Calculations on IrPt3Ag4 (P-6m2) with PET-OMat-S (machine-learned potential) yield a Hill shear modulus of 57.11 GPa, a VRH-averaged elastic modulus E of 153.9 GPa, a single-crystal elastic constant C11 of 303.1 GPa, a single-crystal elastic constant C12 of 129.2 GPa, a single-crystal elastic constant C13 of 97.89 GPa and a single-crystal elastic constant C33 of 263.1 GPa. With r2SCAN, we obtain for the (110) surface of LaH3 (Fm-3m) (5.8 Å thick layer) a calculated energy gap of 1.34 eV. Experimentally, bulk LaH3 (Fm-3m) has an optical gap of 1.87 eV. Calculations on the (11-20) surface of NiSnAs2 (R3m) (6.0 Å thick layer) with PBE yield an avg. NN distance rNN of 2.361 Å, a z_max − z_min of the slab's atomic positions of 4.872 Å and a separation of the closest pair of atoms of 2.208 Å. Calculations on the (11-20) surface of wurtzite InN (P63mc) (7.2 Å film) with PW91 (remark: doubtful: it includes the strain energy of another functional's geometry) yield a surface formation energy of 1.26 J/m2. Calculations on the (100) surface of RuCuAl4 (I422) (12.0 Å thick layer) with PBE yield an avg. NN distance rNN of 2.517 Å, a z_max − z_min of the slab's atomic positions of 10.29 Å and a separation of the closest pair of atoms of 2.458 Å. With PBE, we obtain for the (110) surface of ScVGe4 (F222) (6.6 Å thick layer) a surface formation energy of 1.08 J/m2. With HSE06@PBE, we obtain for a 2D slab of ordered InSe0.5S0.5 (Cm) (2L) a calculated smallest direct gap of 1.896 eV. With PBE+D3, we obtain for the (11-20) surface of GaAlO3 (R3c) (4.9 Å thick layer) an ionization energy of 6.74 eV.